Calculated properties

At the r2SCAN+rVV10 level, KPb<sub>2</sub>YBr<sub>8</sub> (space group P2/m) shows an electrons per atom (filled shells, Br 4p) of 5.5 and a band centre from the valence band top (filled shells, Br 4p) of -1.53 eV.
According to r2SCAN, Pd<sub>5</sub>AlSn (space group P4/mmm) has an electrons per atom (filled shells, Sn 5p) of 2.4 and a band centre from the Fermi level (filled shells, Sn 5p) of -4.04 eV.
At the r2SCAN+rVV10 level, C<sub>5</sub>H<sub>5</sub>N<sub>2</sub>NaO<sub>4</sub> (space group P-1) shows an electrons per atom (filled shells, C 2p) of 2.5, a band centre from the valence band top (filled shells, C 2p) of -5.39 eV, an electrons per atom (filled shells, O 2p) of 4.6, a band centre from the valence band top (filled shells, O 2p) of -4.08 eV, an electrons per atom (filled shells, N 2p) of 2.7 and a band centre from the valence band top (filled shells, N 2p) of -5.32 eV.
At the r2SCAN+U level, CuPd<sub>2</sub>F<sub>6</sub> (space group P4<sub>2</sub>/mnm) shows an electrons per atom (filled shells, Cu 3d) of 9.1, a band centre from the valence band top (filled shells, Cu 3d) of -3.91 eV, an electrons per atom (filled shells, Pd 4d) of 8.3, a band centre from the valence band top (filled shells, Pd 4d) of -1.95 eV, an electrons per atom (filled shells, F 2p) of 5.7 and a band centre from the valence band top (filled shells, F 2p) of -4.40 eV.
At the r2SCAN+U level, CaNiH<sub>3</sub>BP<sub>2</sub>O<sub>10</sub> (space group C2/c) shows an electrons per atom (filled shells, Ni 3d) of 8.2, a band centre from the valence band top (filled shells, Ni 3d) of -1.71 eV, an electrons per atom (filled shells, H 1s) of 0.4, a band centre from the valence band top (filled shells, H 1s) of -7.15 eV, an electrons per atom (filled shells, B 2p) of 1.1 and a band centre from the valence band top (filled shells, B 2p) of -6.50 eV.
According to r2SCAN, PuReB<sub>4</sub> (space group Pbam) has an electrons per atom (filled shells, Pu 6d) of 2.4, a band centre from the Fermi level (filled shells, Pu 6d) of -4.60 eV, an electrons per atom (filled shells, Pu 5f) of 5.2, a band centre from the Fermi level (filled shells, Pu 5f) of -1.03 eV, an electrons per atom (filled shells, Re 5d) of 5.6 and a band centre from the Fermi level (filled shells, Re 5d) of -3.34 eV.
At the r2SCAN+U level, MgCd<sub>2</sub>PuO<sub>6</sub> (space group R3) shows an electrons per atom (filled shells, O 2p) of 4.9 and a band centre from the valence band top (filled shells, O 2p) of -2.46 eV.
At the r2SCAN level, ZrMnFeP2 (space group I-4m2) shows an electrons per atom (filled shells, Zr 4d) of 3.1, a band centre from the Fermi level (filled shells, Zr 4d) of -3.20 eV, an electrons per atom (filled shells, Mn 3d) of 6.2, a band centre from the Fermi level (filled shells, Mn 3d) of -2.02 eV, an electrons per atom (filled shells, Fe 3d) of 7.1 and a band centre from the Fermi level (filled shells, Fe 3d) of -2.15 eV.
According to r2SCAN+rVV10, C<sub>6</sub>H<sub>8</sub>NO<sub>3</sub>P (space group P2<sub>1</sub>) has an electrons per atom (filled shells, C 2p) of 2.9, a band centre from the valence band top (filled shells, C 2p) of -4.12 eV, an electrons per atom (filled shells, H 1s) of 0.6, a band centre from the valence band top (filled shells, H 1s) of -6.03 eV, an electrons per atom (filled shells, P 3p) of 1.3 and a band centre from the valence band top (filled shells, P 3p) of -5.16 eV.
At the r2SCAN level, La<sub>3</sub>Co<sub>2</sub>Cu<sub>4</sub> (space group C2/m) shows an electrons per atom (filled shells, Cu 3d) of 9.7 and a band centre from the Fermi level (filled shells, Cu 3d) of -3.25 eV.
At the r2SCAN+rVV10 level, C<sub>40</sub>H<sub>24</sub>CuN<sub>6</sub>O<sub>6</sub> (space group P-1) shows an electrons per atom (filled shells, C 2p) of 2.8, a band centre from the valence band top (filled shells, C 2p) of -5.14 eV, an electrons per atom (filled shells, O 2p) of 4.5 and a band centre from the valence band top (filled shells, O 2p) of -3.11 eV.
At the r2SCAN level, MnPt<sub>15</sub>Cu<sub>4</sub> (space group P4/mmm) shows an electrons per atom (filled shells, Mn 3d) of 5.5, a band centre from the Fermi level (filled shells, Mn 3d) of -2.98 eV, an electrons per atom (filled shells, Pt 5d) of 9.0, a band centre from the Fermi level (filled shells, Pt 5d) of -3.46 eV, an electrons per atom (filled shells, Cu 3d) of 9.7 and a band centre from the Fermi level (filled shells, Cu 3d) of -2.34 eV.
According to r2SCAN, VMo<sub>2</sub>B<sub>2</sub> (space group P4/mbm) has an electrons per atom (filled shells, V 3d) of 3.8, a band centre from the Fermi level (filled shells, V 3d) of -2.49 eV, an electrons per atom (filled shells, Mo 4d) of 5.2, a band centre from the Fermi level (filled shells, Mo 4d) of -3.65 eV, an electrons per atom (filled shells, B 2p) of 2.5 and a band centre from the Fermi level (filled shells, B 2p) of -4.62 eV.
According to r2SCAN, KYP4O12 (space group P21) has an electrons per atom (filled shells, K 3p) of 6.0, a band centre from the valence band top (filled shells, K 3p) of -10.77 eV, an electrons per atom (filled shells, Y 4d) of 1.1, a band centre from the valence band top (filled shells, Y 4d) of -3.69 eV, an electrons per atom (filled shells, P 3p) of 1.1 and a band centre from the valence band top (filled shells, P 3p) of -5.74 eV.
At the r2SCAN level, Sr<sub>2</sub>PtGe<sub>3</sub> (space group Fmmm) shows an electrons per atom (filled shells, Pt 5d) of 9.2, a band centre from the Fermi level (filled shells, Pt 5d) of -3.22 eV, an electrons per atom (filled shells, Ge 4s) of 1.5, a band centre from the Fermi level (filled shells, Ge 4s) of -8.62 eV, an electrons per atom (filled shells, Ge 4p) of 3.2 and a band centre from the Fermi level (filled shells, Ge 4p) of -2.74 eV.
At the r2SCAN+rVV10 level, BOS (space group P1) shows an electrons per atom (filled shells, B 2p) of 1.3, a band centre from the valence band top (filled shells, B 2p) of -6.60 eV, an electrons per atom (filled shells, O 2p) of 4.7, a band centre from the valence band top (filled shells, O 2p) of -6.07 eV, an electrons per atom (filled shells, S 3p) of 4.0 and a band centre from the valence band top (filled shells, S 3p) of -3.53 eV.
At the r2SCAN level, Ir2B (space group Fdd2) shows an electrons per atom (filled shells, Ir 5d) of 7.8, a band centre from the Fermi level (filled shells, Ir 5d) of -3.67 eV, an electrons per atom (filled shells, B 2p) of 2.6 and a band centre from the Fermi level (filled shells, B 2p) of -5.54 eV.
According to r2SCAN+rVV10, C5H6O4S3 (space group C2/c) has an electrons per atom (filled shells, C 2p) of 2.3, a band centre from the valence band top (filled shells, C 2p) of -6.14 eV, an electrons per atom (filled shells, H 1s) of 0.5, a band centre from the valence band top (filled shells, H 1s) of -6.99 eV, an electrons per atom (filled shells, O 2p) of 4.6 and a band centre from the valence band top (filled shells, O 2p) of -5.04 eV.
At the r2SCAN level, FrP2IO8 (space group C2/m) shows an electrons per atom (filled shells, P 3p) of 1.1, a band centre from the valence band top (filled shells, P 3p) of -5.34 eV, an electrons per atom (filled shells, I 5p) of 2.1, a band centre from the valence band top (filled shells, I 5p) of -7.83 eV, an electrons per atom (filled shells, O 2p) of 4.9 and a band centre from the valence band top (filled shells, O 2p) of -3.28 eV.
According to r2SCAN, Rb<sub>3</sub>TlO<sub>3</sub> (space group C2/m) has an electrons per atom (filled shells, Rb 4p) of 5.9, a band centre from the valence band top (filled shells, Rb 4p) of -10.07 eV, an electrons per atom (filled shells, Tl 6s) of 1.0, a band centre from the valence band top (filled shells, Tl 6s) of -4.54 eV, an electrons per atom (filled shells, Tl 6p) of 0.9 and a band centre from the valence band top (filled shells, Tl 6p) of -1.96 eV.
At the r2SCAN level, CsKSnO<sub>3</sub> (space group C2/c) shows an electrons per atom (filled shells, Cs 5p) of 5.9, a band centre from the valence band top (filled shells, Cs 5p) of -7.29 eV, an electrons per atom (filled shells, K 3p) of 6.0, a band centre from the valence band top (filled shells, K 3p) of -12.11 eV, an electrons per atom (filled shells, Sn 5s) of 0.7 and a band centre from the valence band top (filled shells, Sn 5s) of -5.62 eV.
At the r2SCAN level, Cs2TlAsF6 (space group Fm-3m) shows an electrons per atom (filled shells, As 4s) of 1.8, a band centre from the valence band top (filled shells, As 4s) of -8.43 eV, an electrons per atom (filled shells, As 4p) of 1.2, a band centre from the valence band top (filled shells, As 4p) of -6.66 eV, an electrons per atom (filled shells, F 2p) of 5.6 and a band centre from the valence band top (filled shells, F 2p) of -4.75 eV.
At the r2SCAN level, Ca2NiSi3 (space group Fmmm) shows an electrons per atom (filled shells, Ni 3d) of 9.0, a band centre from the Fermi level (filled shells, Ni 3d) of -1.76 eV, an electrons per atom (filled shells, Si 3p) of 3.4 and a band centre from the Fermi level (filled shells, Si 3p) of -2.83 eV.
At the r2SCAN level, Li<sub>5</sub>Ni<sub>3</sub>N<sub>3</sub> (space group P-62m) shows an electrons per atom (filled shells, Ni 3d) of 8.6, a band centre from the Fermi level (filled shells, Ni 3d) of -2.07 eV, an electrons per atom (filled shells, N 2p) of 4.5 and a band centre from the Fermi level (filled shells, N 2p) of -4.38 eV.
At the r2SCAN+U level, BaCu2V2O8 (space group P-1) shows an electrons per atom (filled shells, Ba 5p) of 5.9, a band centre from the valence band top (filled shells, Ba 5p) of -10.70 eV, an electrons per atom (filled shells, Cu 3d) of 9.1, a band centre from the valence band top (filled shells, Cu 3d) of -3.30 eV, an electrons per atom (filled shells, V 3d) of 3.0 and a band centre from the valence band top (filled shells, V 3d) of -3.33 eV.
According to r2SCAN, Cr2RhPt (space group Pmm2) has an electrons per atom (filled shells, Cr 3d) of 4.9, a band centre from the Fermi level (filled shells, Cr 3d) of -2.09 eV, an electrons per atom (filled shells, Rh 4d) of 8.3, a band centre from the Fermi level (filled shells, Rh 4d) of -2.77 eV, an electrons per atom (filled shells, Pt 5d) of 8.9 and a band centre from the Fermi level (filled shells, Pt 5d) of -4.14 eV.
According to r2SCAN, SrPt<sub>5</sub>As<sub>2</sub> (space group Immm) has an electrons per atom (filled shells, Pt 5d) of 9.0, a band centre from the Fermi level (filled shells, Pt 5d) of -3.51 eV, an electrons per atom (filled shells, As 4s) of 1.6, a band centre from the Fermi level (filled shells, As 4s) of -12.54 eV, an electrons per atom (filled shells, As 4p) of 3.6 and a band centre from the Fermi level (filled shells, As 4p) of -5.40 eV.
According to r2SCAN, Sc<sub>5</sub>Co<sub>2</sub>Te (space group I4/mcm) has an electrons per atom (filled shells, Te 5p) of 4.6 and a band centre from the Fermi level (filled shells, Te 5p) of -4.62 eV.
At the r2SCAN level, Ti<sub>8</sub>V<sub>2</sub>Co (space group C2/m) shows an electrons per atom (filled shells, Ti 3d) of 3.0, a band centre from the Fermi level (filled shells, Ti 3d) of -1.40 eV, an electrons per atom (filled shells, V 3d) of 3.9, a band centre from the Fermi level (filled shells, V 3d) of -1.38 eV, an electrons per atom (filled shells, Co 3d) of 7.8 and a band centre from the Fermi level (filled shells, Co 3d) of -2.34 eV.
At the r2SCAN+rVV10 level, Rb4CrSe4 (space group P42/nmc) shows an electrons per atom (filled shells, Rb 4p) of 6.0, a band centre from the valence band top (filled shells, Rb 4p) of -10.99 eV, an electrons per atom (filled shells, Cr 3d) of 4.8, a band centre from the valence band top (filled shells, Cr 3d) of -2.26 eV, an electrons per atom (filled shells, Se 4p) of 5.0 and a band centre from the valence band top (filled shells, Se 4p) of -1.70 eV.
At the r2SCAN+U level, dibarium ferrite (space group C2/c) shows an electrons per atom (filled shells, Ba 5p) of 5.9, a band centre from the valence band top (filled shells, Ba 5p) of -10.88 eV, an electrons per atom (filled shells, Fe 3d) of 5.8, a band centre from the valence band top (filled shells, Fe 3d) of -4.66 eV, an electrons per atom (filled shells, O 2p) of 5.3 and a band centre from the valence band top (filled shells, O 2p) of -1.99 eV.
At the r2SCAN+U level, titanium(II) oxide (space group Pm) shows an electrons per atom (filled shells, Ti 3d) of 2.6, a band centre from the Fermi level (filled shells, Ti 3d) of -3.24 eV, an electrons per atom (filled shells, O 2p) of 4.9 and a band centre from the Fermi level (filled shells, O 2p) of -7.13 eV.